Calculated properties

r²SCAN+SOC run on C13H12N4O [P21] finished: spin-splitting energy ΔE (VB) = 0.00 meV, CB spin splitting = 0.00 meV
r²SCAN+SOC run on H9KRbRe [Pnma] finished: spin-splitting energy ΔE (VB) = 0.00 meV, valence-band spin-splitting coefficient α = 0.00 eV Å, CB spin splitting = 0.00 meV, conduction-band spin-splitting constant α = 0.00 eV Å